Computed values

## Pt8Ni in I4/mmm
HSE06 results
calculated band gap: 0.00 eV

## Fe4SrBaO8 in P-31m
GW (G0W0 from r2SCAN) results
calculated band gap: 4.22 eV